crystal; space group; case; theory; remark; result
unsupported ultrathin film of rutile-phase SnO2 (P42/mnm) consisting of 4 cation planes parallel to (110); -; 2×1 surface supercell (43 Å²), each surface carrying 2 substitutional NH on O sites; r²SCAN+rVV10; not checked against measurements; "mean surface M–(μ_3-N) bond distance 2.05 Å; mean Bader charge q_B of μ_3-N at the surface -1.51 e; ⟨M–NH2⟩ bond length for surface NH2 shared by 2 metal centers 2.17 Å; mean Bader charge of surface μ_2-NH2 -0.49 e; mean surface M–(μ_2-O) bond distance 1.99 Å; mean Bader charge q_B of μ_2-O at the surface -1.25 e"
Mo3Al8; C2/m; -; rev-vdW-DF2; -; heat of formation at 298 K from harmonic phonons -0.314 eV/atom
the gas-phase dissociation ZrF3(NMe2) → ZrF2(NMe2) + F; -; -; ωB97M-V//ωB97X-D3(BJ); not checked against measurements; bond dissociation energy at 0 K 6.67 eV
the sublimation 1/2 Cu2(C7H12N3)2(s) → CuC7H12N3(g) (C7H12N3 has SMILES C1CN=C2[N-]CCCN2C1); -; molecular crystal, space group P21/c, 2 formula units per primitive cell; rev-vdW-DF2; this method missed its lab check on differences between like compounds; ZPE(gas) − ZPE(crystal) -6.3 kJ mol⁻¹